silica (SiO₂) (space group #14), -0.75% biaxial strain in the (100) plane by PBEsol (remark: doubtful) → lattice constant a 14.02 Å, cell length b 4.994 Å, unit-cell edge length c 17.31 Å, perpendicular strain ε⊥ along the (100) normal 0.366 %
36H-silicon carbide (space group #156), +4.5% uniaxial strain along [0001] by HSE06 → mean lateral strain ε_lat -0.321 %
As2 Ga1 In1 (space group #156), on the lattice of InGaP2 by r²SCAN (remark: without LO-TO splitting) → ω_max(Γ) 287 cm^-1
At2 Sn1 (space group #166), on the lattice of PbAt2 by LDA → hole conductivity effective mass (directional harmonic mean) 0.392 m0
Hg2 Se3 Zn1 (space group #164) by rVV10 (remark: doubtful: it includes the strain energy of another functional's geometry) → formation energy -0.13 eV atom⁻¹
HfInSe2 (space group R-3m) by mBEEF → volume 28.2 Å³ per atom
Al3 Hf3 Ni1 Pt2 (space group #189), +2.4% uniaxial strain along [0001], other dimensions held by PBEsol → N(E) within ~0.2 eV of EF 0.356 states/eV per atom, E_strained − E_unstrained 6.181 meV per atom, uniaxial stress (tension positive) 4.461 GPa
TiMnFePt (space group Pmmm) by PBEsol → total magnetic moment per atom 1.10 μB per atom
Cd1 Mg2 S4 Zn1 (space group #156) by HSE06 → computed Eg (direct) 3.040 eV, hole conductivity effective mass (directional harmonic mean) 0.597 m0
Co4 Ga3 Sn1 (space group #123), -0.75% uniaxial strain along [100] by PET-OMAD-S (machine-learned potential) → E_strained − E_unstrained 0.311 meV per atom, uniaxial stress (tension positive) -1.156 GPa
Y2ZrIr3 (space group P4/mmm), +2% biaxial strain in the (001) plane by LAK (remark: doubtful) → N(E) within ~0.2 eV of EF 0.585 states/eV per atom
Sb1 Se2 (space group #12), +1% biaxial strain in the (001) plane by r²SCAN50 → computed Eg (direct) 3.405 eV
Ga1 Pb1 Pt10 (space group #47) by r²SCAN+rVV10 → volume 15.6 Å³ per atom
Bi1 Sb1 Se4 (space group #2) by vdW-DF-C09 (remark: doubtful) → hole conductivity effective mass (directional harmonic mean) 0.347 m0
Hg1 K2 S4 Sn1 (space group #5) by rSCAN (remark: doubtful: it includes the strain energy of another functional's geometry) → formation energy -0.87 eV atom⁻¹
Br1 Cd1 Cl2 K1 (space group #123) by BLYP → lowest ω_opt(Γ) (< 0 if imaginary) -61.13 cm^-1
hcp Al (space group P63/mmc), -1.6% uniaxial strain along [0001] by HSE06 → computed band gap 0.00 eV [measured: unstrained Al (phase not stated): band gap 0 eV (a metal, no gap)]
Ir2 Ni1 (space group #164) by r²SCAN+rVV10 → volume 13.0 Å³ per atom
O6 Th2 Zr1 (space group #164) by PBEsol → G_Hill 96.32 GPa, E_VRH 250.8 GPa, C11 329.1 GPa, C12 147.8 GPa, C13 159.0 GPa
Ca8Hg6AlCd (space group Cmmm) by SevenNet-l3i5 (machine-learned potential) → volume 27.4 Å³ per atom
Rb2 S4 Sn2 Sr1 (space group #12), +1% biaxial strain in the (001) plane by HSE06 → computed band gap 1.37 eV
C2 Mo1 Ta1 (space group #187) by MACE-MPA-0 (machine-learned potential) (remark: without LO-TO splitting) → ω_max(Γ) 587 cm^-1
Lu2GeTe (space group I-42d), on the lattice of In2GeTe by r²SCANh → computed band gap 0.94 eV
C₆H₄F₈N₂O₆ (space group #2), at 0.5 GPa by LMBJ → computed band gap 6.40 eV
Ir2 Mg1 Se6 (space group #65) by r²SCAN+rVV10 → N(E) within ~0.4 eV of EF 0.795 states/eV per atom
high-pressure clinoenstatite (MgSiO3) (space group C2/c) by HSE06 (remark: doubtful: it includes the strain energy of another functional's geometry) → formation energy -2.96 eV atom⁻¹ [measured: MgSiO3 (enstatite, Pbca): formation enthalpy -1548.9 kJ/mol (298 K)]
S1 Se3 Ti1 Zr1 (space group #6), +1.5% uniaxial strain along [001], other dimensions held by r²SCAN+rVV10 (remark: doubtful: the gap is so narrow that the bands may be crossed or inverted) → computed Eg (direct) 0.347 eV
Ag2 Au3 In1 (space group #5) by SevenNet-0 (machine-learned potential) → formation energy -0.12 eV atom⁻¹
ruthenium tetroxide (RuO₄) (space group #15), -1% biaxial strain in the (100) plane by r²SCAN+D3(BJ) → computed band gap 2.55 eV
Fe5Al3 (space group Cmmm) by MEAM (force field) → volume 12.2 Å³ per atom
Bi1 Cs1 Na2 (space group #166) by r²SCAN → computed Eg (direct) 0.365 eV
Fe2 Ni9 Pt1 (space group #65), +3% uniaxial strain along [001], other dimensions held by PBEsol (remark: doubtful) → E_strained − E_unstrained 8.662 meV per atom